Relaxed structures from a DFT study of Zr on Al's site at the 1/2⟨110⟩ 60° dislocation in Al (Fm-3m)

They can include metastable forms and reference structures, such as a clean host or a free molecule. Learned potentials proposed many of the starting structures, and made any amorphous part.

The defect in the dipole's cell (Al629Zr), relaxed in PBEsol with the first 426 atoms held:
630
Lattice="43.3893 0 -0.7098 1.2841 27.7781 0.7352 0 0 8.5178" pbc="T T T"
Al 42.283 10.453 -0.291
Al 39.009 12.646 -0.262
Al 24.313 5.518 -0.17
Al 40.767 8.048 -0.192
Al 37.442 10.248 -0.186
Al 34.174 12.468 -0.155
Al 36.067 0.99 -0.058
Al 32.639 3.179 -0.118
Al 37.671 3.33 -0.068
Al 29.294 5.449 -0.14
Al 34.268 5.519 -0.109
Al 39.254 5.678 -0.104
Al 26.018 7.792 -0.125
Al 30.944 7.769 -0.119
Al 21.109 7.94 -0.125
Al 35.867 7.873 -0.133
Al 27.684 10.086 -0.096
Al 32.569 10.109 -0.125
Al 22.811 10.21 -0.08
Al 41.154 1.187 -0.003
Al 42.734 3.523 -0.03
Al 2.209 8.272 0.344
Al 3.698 10.674 0.251
Al 0.896 5.864 0.652
Al 2.873 1.386 0.794
Al 4.491 3.717 0.83
Al 39.265 24.295 0.781
Al 44.328 24.488 0.819
Al 40.845 26.63 0.753
Al 41.233 19.77 0.943
Al 42.745 22.14 0.854
Al 8.019 1.49 0.991
Al 42.991 15.171 1.014
Al 39.718 17.365 1.043
Al 13.153 1.408 1.09
Al 9.747 3.768 1.118
Al 6.125 5.994 1.135
Al 41.42 12.756 1.096
Al 38.171 14.949 1.142
Al 14.944 3.61 1.175
Al 21.814 5.596 1.242
Al 43.195 8.152 1.166
Al 39.868 10.345 1.187
Al 36.594 12.546 1.214
Al 35.153 3.246 1.332
Al 26.805 5.466 1.262
Al 31.78 5.468 1.298
Al 36.758 5.592 1.316
Al 16.768 5.804 1.251
Al 41.759 5.77 1.322
Al 11.492 6.012 1.274
Al 28.48 7.762 1.299
Al 33.406 7.808 1.298
Al 23.559 7.853 1.292
Al 18.676 8.045 1.302
Al 38.322 7.954 1.264
Al 13.914 8.303 1.338
Al 25.244 10.131 1.331
Al 30.127 10.079 1.312
Al 35.008 10.167 1.269
Al 38.609 1.086 1.392
Al 40.196 3.424 1.367
Al 9.278 8.399 1.398
Al 20.391 10.314 1.353
Al 15.6 10.571 1.396
Al 17.28 12.84 1.433
Al 10.841 10.766 1.463
Al 12.485 13.056 1.479
Al 14.131 15.335 1.505
Al 9.285 15.421 1.545
Al 15.8 17.611 1.541
Al 2.543 26.828 1.519
Al 4.59 8.361 1.597
Al 6.091 10.733 1.584
Al 7.673 13.087 1.55
Al 4.438 15.35 1.617
Al 1.169 17.57 1.647
Al 6.042 17.709 1.586
Al 10.927 17.733 1.557
Al 2.744 19.945 1.594
Al 12.593 20.028 1.586
Al 7.667 20.05 1.58
Al 4.342 22.299 1.57
Al 14.298 22.302 1.631
Al 9.317 22.37 1.6
Al 5.97 24.639 1.578
Al 7.621 26.969 1.622
Al 2.851 12.971 1.67
Al 16.026 24.549 1.694
Al 10.992 24.67 1.651
Al 12.698 26.944 1.728
Al 1.298 10.569 1.763
Al 1.9 3.621 2.147
Al 38.295 26.529 2.14
Al 0.314 1.288 2.159
Al 3.465 5.945 2.217
Al 41.802 24.394 2.223
Al 43.389 26.731 2.198
Al 5.437 1.463 2.298
Al 43.678 19.864 2.326
Al 40.24 22.048 2.268
Al 7.12 3.751 2.441
Al 43.83 12.869 2.449
Al 42.132 17.473 2.403
Al 38.805 19.665 2.425
Al 15.714 1.298 2.523
Al 10.59 1.477 2.476
Al 42.283 10.453 2.548
Al 40.58 15.061 2.495
Al 17.508 3.488 2.596
Al 12.357 3.721 2.583
Al 40.767 8.048 2.648
Al 39.009 12.646 2.577
Al 32.639 3.179 2.722
Al 29.294 5.449 2.7
Al 24.312 5.518 2.669
Al 34.268 5.519 2.73
Al 19.304 5.694 2.663
Al 39.254 5.678 2.736
Al 14.176 5.92 2.684
Al 8.78 6.023 2.666
Al 26.018 7.792 2.714
Al 30.943 7.769 2.72
Al 21.109 7.94 2.714
Al 35.867 7.873 2.706
Al 16.274 8.166 2.736
Al 27.684 10.086 2.743
Al 32.569 10.109 2.714
Al 37.442 10.248 2.653
Al 34.174 12.468 2.684
Al 36.067 0.99 2.781
Al 41.154 1.187 2.837
Al 37.671 3.33 2.771
Al 42.734 3.523 2.809
Al 11.592 8.408 2.785
Al 22.811 10.21 2.76
Al 17.988 10.436 2.791
Al 13.221 10.698 2.846
Al 19.672 12.708 2.832
Al 6.946 8.365 2.88
Al 8.466 10.761 2.934
Al 14.886 12.964 2.875
Al 10.078 13.096 2.929
Al 16.541 15.235 2.907
Al 11.711 15.399 2.942
Al 5.264 13.044 3.023
Al 6.861 15.402 2.995
Al 3.602 17.651 3.031
Al 8.484 17.739 2.988
Al 13.367 17.689 2.969
Al 5.204 20.01 3.003
Al 15.051 19.967 3.008
Al 10.131 20.057 3.002
Al 1.852 22.226 2.984
Al 6.83 22.35 3.002
Al 11.806 22.353 3.037
Al 3.457 24.572 2.968
Al 8.481 24.676 3.034
Al 5.082 26.911 2.983
Al 3.698 10.674 3.091
Al 2.017 15.271 3.087
Al 13.506 24.626 3.097
Al 10.161 26.978 3.105
Al 2.209 8.272 3.184
Al 15.237 26.868 3.173
Al 0.896 5.864 3.491
Al 2.873 1.386 3.633
Al 39.265 24.295 3.62
Al 40.845 26.63 3.592
Al 4.491 3.717 3.669
Al 42.745 22.14 3.694
Al 44.328 24.488 3.658
Al 8.019 1.49 3.83
Al 41.233 19.77 3.782
Al 13.153 1.408 3.929
Al 41.42 12.756 3.935
Al 42.991 15.171 3.853
Al 39.718 17.365 3.882
Al 14.944 3.61 4.014
Al 9.747 3.768 3.958
Al 6.125 5.994 3.974
Al 43.195 8.152 4.005
Al 39.868 10.345 4.027
Al 38.171 14.949 3.981
Al 26.805 5.466 4.102
Al 31.78 5.468 4.137
Al 21.814 5.596 4.082
Al 16.768 5.804 4.09
Al 11.492 6.012 4.114
Al 28.48 7.762 4.138
Al 33.406 7.808 4.137
Al 23.559 7.853 4.131
Al 18.676 8.045 4.142
Al 38.322 7.954 4.104
Al 35.008 10.167 4.108
Al 36.594 12.546 4.053
Al 38.609 1.086 4.231
Al 35.153 3.246 4.171
Al 40.196 3.424 4.206
Al 36.758 5.592 4.155
Al 41.759 5.77 4.161
Al 13.914 8.303 4.177
Al 9.278 8.399 4.238
Al 25.244 10.131 4.17
Al 30.127 10.079 4.152
Al 20.391 10.314 4.192
Al 15.6 10.571 4.235
Al 10.841 10.766 4.302
Al 17.28 12.84 4.272
Al 12.485 13.056 4.318
Al 14.131 15.335 4.344
Al 4.59 8.361 4.436
Al 6.091 10.733 4.423
Al 7.673 13.087 4.389
Al 9.285 15.421 4.384
Al 15.8 17.611 4.38
Al 6.042 17.709 4.425
Al 10.927 17.733 4.397
Al 2.744 19.945 4.433
Al 12.593 20.028 4.425
Al 7.667 20.05 4.419
Al 4.342 22.299 4.409
Al 9.317 22.37 4.44
Al 5.97 24.639 4.417
Al 2.543 26.828 4.358
Al 2.851 12.971 4.509
Al 4.438 15.35 4.456
Al 1.169 17.57 4.487
Al 14.298 22.302 4.47
Al 16.026 24.549 4.533
Al 10.992 24.67 4.49
Al 7.621 26.969 4.461
Al 1.298 10.569 4.602
Al 12.698 26.944 4.567
Al 0.314 1.288 4.998
Al 1.9 3.621 4.986
Al 38.295 26.529 4.98
Al 43.389 26.731 5.037
Al 5.437 1.463 5.137
Al 3.465 5.945 5.056
Al 40.24 22.048 5.107
Al 41.802 24.394 5.062
Al 42.132 17.473 5.243
Al 43.678 19.864 5.165
Al 10.59 1.477 5.316
Al 7.12 3.751 5.281
Al 43.83 12.869 5.289
Al 40.58 15.061 5.334
Al 38.805 19.665 5.265
Al 15.714 1.298 5.362
Al 17.508 3.488 5.436
Al 12.357 3.721 5.422
Al 42.283 10.453 5.387
Al 39.009 12.646 5.417
Al 29.294 5.449 5.539
Al 24.312 5.518 5.508
Al 19.304 5.694 5.502
Al 14.176 5.92 5.523
Al 8.78 6.023 5.506
Al 35.867 7.873 5.545
Al 40.767 8.048 5.487
Al 37.442 10.248 5.493
Al 34.174 12.468 5.523
Al 36.067 0.99 5.62
Al 32.639 3.179 5.561
Al 37.671 3.33 5.61
Al 42.734 3.523 5.648
Al 34.268 5.519 5.57
Al 39.254 5.678 5.575
Al 26.018 7.792 5.553
Al 30.944 7.769 5.56
Al 21.109 7.94 5.553
Al 16.274 8.166 5.576
Al 11.592 8.408 5.624
Al 27.684 10.086 5.582
Al 32.569 10.109 5.554
Al 22.811 10.21 5.599
Al 17.988 10.436 5.63
Al 41.154 1.187 5.676
Al 6.946 8.365 5.72
Al 13.221 10.698 5.685
Al 19.672 12.708 5.671
Al 14.886 12.964 5.714
Al 16.541 15.235 5.746
Al 8.466 10.761 5.773
Al 10.078 13.096 5.768
Al 6.861 15.402 5.835
Al 11.711 15.399 5.781
Al 8.484 17.739 5.827
Al 13.367 17.689 5.809
Al 5.204 20.01 5.842
Al 15.051 19.967 5.847
Al 10.131 20.057 5.841
Al 1.852 22.226 5.823
Al 6.83 22.35 5.841
Al 3.457 24.572 5.807
Al 5.082 26.911 5.823
Al 3.698 10.674 5.93
Al 5.264 13.044 5.863
Al 2.017 15.271 5.926
Al 3.602 17.651 5.871
Al 11.806 22.353 5.877
Al 13.506 24.626 5.936
Al 8.481 24.676 5.873
Al 10.161 26.978 5.945
Al 2.209 8.272 6.023
Al 15.237 26.868 6.012
Al 0.896 5.864 6.33
Al 40.845 26.63 6.432
Al 2.873 1.386 6.472
Al 4.491 3.717 6.508
Al 42.745 22.14 6.533
Al 39.265 24.295 6.459
Al 44.328 24.488 6.497
Al 41.233 19.77 6.622
Al 8.019 1.49 6.669
Al 42.991 15.171 6.692
Al 39.718 17.365 6.722
Al 13.153 1.408 6.769
Al 9.747 3.768 6.797
Al 6.125 5.994 6.814
Al 43.195 8.152 6.845
Al 41.42 12.756 6.775
Al 38.171 14.949 6.82
Al 14.944 3.61 6.853
Al 26.805 5.466 6.941
Al 21.814 5.596 6.921
Al 16.768 5.804 6.929
Al 38.322 7.954 6.943
Al 35.008 10.167 6.948
Al 39.868 10.345 6.866
Al 36.594 12.546 6.893
Al 35.153 3.246 7.01
Al 40.196 3.424 7.046
Al 31.78 5.468 6.976
Al 36.758 5.592 6.995
Al 41.759 5.77 7
Al 11.493 6.012 6.953
Al 28.48 7.762 6.977
Al 33.406 7.808 6.976
Al 23.559 7.853 6.971
Al 18.676 8.045 6.981
Al 13.914 8.303 7.016
Al 25.244 10.131 7.01
Al 30.127 10.079 6.991
Al 20.391 10.314 7.032
Al 38.609 1.086 7.071
Al 9.278 8.399 7.077
Al 15.6 10.571 7.074
Al 10.841 10.766 7.142
Al 17.28 12.84 7.112
Al 7.673 13.087 7.228
Al 12.485 13.056 7.157
Al 14.131 15.335 7.183
Al 9.285 15.421 7.223
Al 15.8 17.611 7.219
Al 10.927 17.733 7.236
Al 4.342 22.299 7.248
Al 2.543 26.828 7.197
Al 4.59 8.361 7.275
Al 6.091 10.733 7.262
Al 2.851 12.971 7.348
Al 4.438 15.35 7.295
Al 1.169 17.57 7.326
Al 6.042 17.709 7.265
Al 2.744 19.945 7.273
Al 12.593 20.028 7.264
Al 7.667 20.05 7.258
Al 14.298 22.302 7.31
Al 9.317 22.37 7.279
Al 5.97 24.639 7.256
Al 10.992 24.67 7.33
Al 7.621 26.969 7.301
Al 1.298 10.569 7.442
Al 16.026 24.549 7.372
Al 12.698 26.944 7.406
Al 0.314 1.288 7.838
Al 1.9 3.621 7.826
Al 38.295 26.529 7.819
Al 3.465 5.945 7.895
Al 40.24 22.048 7.947
Al 41.802 24.394 7.901
Al 43.389 26.731 7.876
Al 5.437 1.463 7.977
Al 43.678 19.864 8.005
Al 7.12 3.751 8.12
Al 43.83 12.869 8.128
Al 42.132 17.473 8.082
Al 38.805 19.665 8.104
Al 15.714 1.298 8.202
Al 10.59 1.477 8.155
Al 40.58 15.061 8.174
Al 17.508 3.488 8.275
Al 12.357 3.721 8.262
Al 19.304 5.694 8.341
Al 8.78 6.023 8.345
Al 14.176 5.92 8.362
Al 16.274 8.166 8.415
Al 11.592 8.408 8.464
Al 17.988 10.436 8.47
Al 13.221 10.698 8.524
Al 19.672 12.708 8.511
Al 6.946 8.365 8.559
Al 8.466 10.761 8.613
Al 14.886 12.964 8.553
Al 10.078 13.096 8.607
Al 16.541 15.235 8.586
Al 11.711 15.399 8.621
Al 13.367 17.689 8.648
Al 3.457 24.572 8.647
Al 5.264 13.044 8.702
Al 6.861 15.402 8.674
Al 3.602 17.651 8.71
Al 8.484 17.739 8.667
Al 5.204 20.01 8.681
Al 15.051 19.967 8.687
Al 10.131 20.057 8.68
Al 1.852 22.226 8.663
Al 6.83 22.35 8.681
Al 11.806 22.353 8.716
Al 8.481 24.676 8.713
Al 5.082 26.911 8.662
Al 2.017 15.271 8.766
Al 13.506 24.626 8.776
Al 10.161 26.978 8.784
Al 15.237 26.868 8.852
Al 25.91 0.868 -0.274
Al 20.828 1.058 -0.309
Al 30.994 0.855 -0.17
Al 27.615 3.149 -0.195
Al 22.585 3.271 -0.235
Al 29.328 12.393 -0.081
Al 30.941 14.732 -0.082
Al 24.481 12.477 -0.043
Al 26.125 14.762 -0.012
Al 29.262 19.47 0.077
Al 24.781 19.572 0.133
Zr 27.143 21.7 0.182
Al 32.444 21.839 0.328
Al 28.867 24.076 0.345
Al 23.658 24.221 0.289
Al 25.454 26.4 0.369
Al 30.602 26.341 0.46
Al 34.1 24.094 0.63
Al 35.739 26.429 0.665
Al 37.713 21.952 0.806
Al 23.376 0.951 1.121
Al 18.274 1.177 1.108
Al 36.396 19.547 1.119
Al 28.451 0.848 1.182
Al 25.102 3.196 1.199
Al 20.053 3.372 1.178
Al 34.901 17.152 1.212
Al 33.529 0.906 1.313
Al 30.126 3.147 1.261
Al 31.753 12.418 1.306
Al 33.347 14.781 1.281
Al 26.902 12.418 1.359
Al 22.069 12.585 1.393
Al 28.537 14.716 1.378
Al 23.722 14.847 1.428
Al 30.129 17.075 1.373
Al 31.626 19.481 1.429
Al 18.941 15.117 1.47
Al 25.376 17.116 1.462
Al 20.62 17.393 1.513
Al 27.005 19.307 1.614
Al 22.376 19.669 1.557
Al 17.503 19.881 1.585
Al 24.487 21.906 1.636
Al 19.314 22.126 1.635
Al 29.786 21.816 1.669
Al 26.294 24.084 1.704
Al 21.106 24.337 1.706
Al 31.464 24.068 1.848
Al 28.028 26.351 1.82
Al 22.894 26.524 1.781
Al 17.785 26.761 1.767
Al 33.177 26.355 1.99
Al 35.15 21.876 2.075
Al 36.716 24.199 2.148
Al 20.829 1.056 2.532
Al 37.309 17.25 2.539
Al 25.913 0.883 2.563
Al 27.616 3.152 2.642
Al 22.584 3.272 2.604
Al 35.759 14.85 2.635
Al 30.996 0.857 2.668
Al 32.51 17.096 2.72
Al 34.011 19.466 2.703
Al 29.329 12.389 2.756
Al 24.478 12.478 2.796
Al 26.126 14.749 2.824
Al 30.942 14.732 2.753
Al 21.328 14.978 2.869
Al 27.776 17.009 2.854
Al 22.999 17.236 2.91
Al 18.218 17.506 2.949
Al 29.344 19.401 2.94
Al 24.669 19.484 2.994
Al 19.936 19.775 2.993
Al 27.163 21.788 3.064
Al 21.84 22.019 3.051
Al 16.799 22.225 3.057
Al 23.697 24.198 3.117
Al 18.561 24.445 3.123
Al 32.501 21.841 3.169
Al 28.899 24.092 3.207
Al 25.466 26.412 3.208
Al 20.342 26.642 3.19
Al 30.61 26.351 3.303
Al 34.135 24.11 3.467
Al 35.742 26.435 3.505
Al 37.712 21.953 3.647
Al 18.273 1.176 3.947
Al 28.456 0.857 4.024
Al 23.375 0.952 3.961
Al 25.104 3.196 4.038
Al 20.051 3.373 4.017
Al 36.397 19.545 3.962
Al 30.13 3.146 4.1
Al 31.751 12.416 4.145
Al 33.349 14.779 4.122
Al 34.91 17.146 4.053
Al 33.531 0.908 4.154
Al 26.898 12.413 4.201
Al 22.069 12.581 4.232
Al 28.538 14.696 4.218
Al 30.146 17.048 4.216
Al 23.72 14.844 4.27
Al 18.938 15.113 4.309
Al 25.374 17.082 4.306
Al 31.684 19.461 4.27
Al 20.621 17.387 4.355
Al 27.001 19.369 4.368
Al 22.319 19.65 4.41
Al 17.509 19.883 4.427
Al 29.84 21.811 4.48
Al 24.442 21.884 4.455
Al 19.314 22.126 4.478
Al 26.295 24.108 4.536
Al 21.113 24.333 4.541
Al 22.908 26.518 4.614
Al 17.784 26.761 4.605
Al 31.513 24.085 4.688
Al 28.038 26.372 4.66
Al 33.182 26.364 4.832
Al 35.14 21.874 4.917
Al 36.707 24.196 4.99
Al 25.909 0.88 5.405
Al 20.831 1.057 5.367
Al 22.584 3.272 5.445
Al 37.311 17.248 5.382
Al 30.995 0.857 5.512
Al 27.615 3.152 5.486
Al 35.76 14.85 5.474
Al 29.329 12.388 5.599
Al 24.478 12.477 5.637
Al 30.941 14.729 5.6
Al 32.517 17.09 5.562
Al 34.021 19.458 5.555
Al 26.126 14.745 5.67
Al 21.327 14.979 5.713
Al 27.772 17.015 5.674
Al 29.352 19.394 5.716
Al 22.998 17.235 5.758
Al 18.218 17.508 5.789
Al 24.668 19.481 5.79
Al 19.937 19.778 5.848
Al 27.132 21.79 5.826
Al 21.841 22.018 5.892
Al 16.799 22.225 5.898
Al 32.493 21.829 6.01
Al 28.876 24.076 6.022
Al 23.685 24.204 5.956
Al 18.563 24.445 5.959
Al 25.464 26.41 6.046
Al 20.339 26.644 6.026
Al 30.606 26.351 6.139
Al 34.121 24.107 6.309
Al 35.743 26.433 6.345
Al 37.709 21.953 6.486
Al 23.379 0.945 6.799
Al 18.272 1.178 6.785
Al 36.4 19.549 6.804
Al 28.452 0.848 6.866
Al 30.129 3.149 6.94
Al 25.103 3.192 6.879
Al 20.055 3.371 6.857
Al 34.905 17.151 6.897
Al 33.53 0.905 6.992
Al 26.901 12.413 7.041
Al 31.752 12.418 6.987
Al 33.349 14.778 6.963
Al 30.135 17.06 7.049
Al 22.07 12.585 7.073
Al 28.537 14.71 7.059
Al 23.722 14.844 7.112
Al 18.941 15.117 7.15
Al 25.376 17.114 7.15
Al 27.013 19.329 7.118
Al 31.628 19.48 7.123
Al 20.622 17.394 7.196
Al 22.377 19.671 7.262
Al 17.503 19.881 7.268
Al 29.809 21.81 7.283
Al 24.487 21.917 7.275
Al 19.314 22.126 7.32
Al 26.271 24.105 7.377
Al 21.103 24.337 7.382
Al 17.784 26.761 7.445
Al 31.466 24.071 7.519
Al 28.031 26.353 7.491
Al 22.889 26.527 7.454
Al 33.174 26.355 7.674
Al 35.133 21.878 7.755
Al 36.709 24.197 7.83
Al 37.309 17.249 8.22
Al 35.759 14.85 8.313
Al 32.5 17.104 8.399
Al 33.998 19.475 8.39
Al 27.77 17.022 8.522
Al 21.331 14.988 8.551
Al 23.008 17.256 8.592
Al 18.217 17.511 8.628
Al 19.956 19.785 8.679
Al 21.891 22.03 8.729
Al 16.796 22.226 8.738
Al 18.564 24.446 8.801
Al 20.331 26.65 8.869
